When Cd₂SeS in Pmc2₁, no. 26 is calculated with HSE, the calculated electronic band gap is 1.84 eV.

When CrSi2-type HfSn₂ is calculated with r²SCAN, the calculated electronic band gap is 0.00 eV.

We ran r2SCAN+rVV10 on Ti₅Rh₄Pb₂ in I4/mmm, no. 139 and found that its calculated electronic band gap is 0.00 eV.

We ran r2SCAN+rVV10 on dolomite-type CaSn(BO₃)₂ and found that its calculated electronic band gap is 4.76 eV.

We ran r²SCAN on BaPtSi in P2₁3, no. 198 and found that its calculated electronic band gap is 0.00 eV.

When CsZrTe₂ in R3̄m, no. 166 is calculated with r2SCAN+rVV10, the calculated electronic band gap is 0.00 eV.

We ran r2SCAN+rVV10 on K2Sn2O3 in I213 and found that its calculated electronic band gap is 1.36 eV.

When spinel Li₂MoO₄ is calculated with r²SCAN, the calculated electronic band gap is 4.37 eV.

When Rb₂ZrO₃ in Cmcm, no. 63 is calculated with r2SCAN+rVV10, the calculated electronic band gap is 4.26 eV.

We ran r2SCAN+rVV10 on PbNbSe₂ in P6̄m2, no. 187 and found that its calculated electronic band gap is 0.00 eV.

We ran evGW0 on Cs₂Li₃InO₄ in Ibam, no. 72 and found that its calculated electronic band gap is 5.62 eV.

We ran HSE on Hg₂AsCl₂ in C2/m, no. 12 and found that its calculated electronic band gap is 2.26 eV.